- B-ditantalum pentoxide, neutral vacancy on the O sublattice (site 2 of 3), 28 atoms/cell: r2SCAN net spin magnetisation per cell 0.000 μB, maximum atom-resolved spin moment 0.000 μB
- orthorhombic Cu2NiSn in No. 63, (001) slab, 8.7 Å slab: r2SCAN vacuum work function 4.65 eV
- orthorhombic FeCoNi2 in No. 47, (110) slab, 6.0 Å slab: PBEsol γ_surf 2.42 J/m2
- ScBiSb2Te6, neutral Bi antisite on the Te site (site 5 of 6) in a sheet, 20 atoms/cell: HSE06 theoretical maximum bandgap in the neighbourhood of the Fermi energy 1.119 eV, theoretical gap between the highest occupied and lowest unoccupied levels 0.000 eV
- tetragonal ordered Hf0.5Zr0.5O2 in No. 88: HSE06 theoretical electronic band gap 5.97 eV
- monoclinic PdNb2S6 in No. 12, nanosheet, layer number N = 1: revPBE theoretical electronic band gap 0.00 eV
- tetragonal Li4NF in No. 88, C at the N position, substituted fraction x = 1/8: PBE (remark: doubtful: it includes the strain energy of another functional's geometry) substitution energy E_sub 3.62 eV
- Mn3Ge in Pm-3m, (111) surface, 6.2 Å film: PBE vacuum work function 4.55 eV
- tetragonal ZnInGaTe4 in No. 82: r2SCAN (remark: doubtful) electron effective mass m* 0.14 m_0
- W2TiMoSi8 in P-1: PBE DOS within ~0.4 eV of EF 0.287 states/eV per atom, mixing energy relative to WMoSi4 and WTiSi4 in the C2/m structure -1.663 meV/atom
- WSSe, nanosheet: PBEsol E_vac − E_VBM 5.39 eV
- orthorhombic ordered CdS0.75Te0.25 in No. 25: PBE cell volume per atom 28.4 Å3/atom
- Hf3ZrO8 in I-42m: PBEsol mixing energy relative to HfO2 and ZrO2 in the P42/nmc structure 0.075 meV/atom
- trigonal NbW2MoS8 in No. 156: GFN1-xTB (tight binding) DOS within ~0.4 eV of EF 0.258 states/eV per atom
- GeAsSe, Ga substituting for Ge (site 2 of 2) in a sheet, 1 in 8: r²SCAN+rVV10 vacuum work function 5.91 eV
- NiCr2Te4 in C2/m, (001) surface, 11.9 Å film: r2SCAN net spin moment 1.04 μB per atom
- hexagonal lutetium monosulfide in No. 194, (10-10) slab, 9.4 Å slab: r2SCAN γ_surf 0.94 J/m2
- orthorhombic NiCuO4 in No. 74, (110) slab, 6.0 Å slab: r2SCAN vacuum work function 6.67 eV
- trigonal Si2CGe in No. 156, (11-20) slab, 3.5 Å slab: PBEsol electron affinity χ 4.52 eV
- triclinic HfTaCN in No. 1: PBEsol a 3.099 Å, lattice parameter b 5.389 Å, c-axis length 8.210 Å
- monoclinic NbW2S6 in No. 8, nanosheet, layer number N = 1: r2SCAN (remark: doubtful: it includes the strain energy of another functional's geometry) E_f -1.01 eV atom⁻¹
- half-Heusler ZrCoSb in F-43m, Sn substituting for Sb, 1 in 8: LDA (remark: doubtful) net spin magnetisation per cell 0.000 μB, maximum atom-resolved spin moment 0.000 μB
- rhombohedral AgLi5AlSn in No. 160, Pb at the Ag position, substituted fraction x = 1/4: PBEsol a 4.611 Å, c-axis length 22.53 Å, average nearest-neighbor distance at the 14-coordinate dopant site 3.098 Å, per-atom volume change ΔV/V0 2.909 %
- tetragonal LiCuH2 in No. 122, (110) slab, 7.5 Å slab: GLLB-SC theoretical lowest direct bandgap 3.755 eV
- tetragonal GeSi5 in No. 119, (100) slab, 3.9 Å thick hydrogen-passivated film: PBEsol E_vac − E_VBM 5.04 eV
- GeSi5N8 in Pm, neutral N vacancy (site 1 of 8), 28-atom cell: PBEsol average outward displacement of the defect's nearest neighbors -0.087 Å, largest atomic shift in the host crystal 0.201 Å
- tetragonal zirconium(III) nitride in No. 139, neutral H at an interstitial site, 32-atom supercell at -3% equibiaxial strain parallel to (001), Zr-rich growth conditions: SevenNet-0 (machine-learned potential) E_form 0.56 eV
- trigonal TiPd2Te4Se2 in No. 156, nanosheet, 2L: PBE+D3(BJ) cleavage energy Ecl 0.79 J/m2
- rhombohedral Bi3AlO6 in No. 146, Sn at the Bi position (site 3 of 3), substituted fraction x = 1/9: HSE06@PBE theoretical maximum bandgap in the neighbourhood of the Fermi energy 1.329 eV, theoretical gap between the highest occupied and lowest unoccupied levels 0.985 eV, net spin magnetisation per cell 1 μB, maximum atom-resolved spin moment 0.194 μB
- trigonal GaAl2AsSb2 in No. 156, (11-20) slab, 4.3 Å slab: PBE theoretical lowest direct bandgap 1.508 eV
- TaNb5N6 in P-62m: WC DOS within ~0.4 eV of EF 0.200 states/eV per atom
- orthorhombic TaNb2Co8Ni in No. 25, Mn at the Co position (site 4 of 8), 12.5% Mn-doped: r2SCAN DOS within ~0.4 eV of EF 0.582 states/eV per atom, spin polarization around the Fermi energy -72.75 %, maximum atom-resolved spin moment 2.746 μB